Calculated properties

Formula; Space group; Case; Method; Remark; Ionization energy [eV]
ordered SnS₀.₅Se₀.₅; Pmc2₁; free-standing 2D crystal, 3 layers thick; rev-vdW-DF2; doubtful; 4.63
GeSSe; P3m1; free-standing 2D crystal, 1L; PBEsol+D3; doubtful; 5.61
Al5AsSb4; R3m; (11-20) surface, 4.3 Å film; PBE+D3(BJ); -; 5.04
2H-WSSe; P63mc; sheet, 1 layer; revTPSS; doubtful; 5.12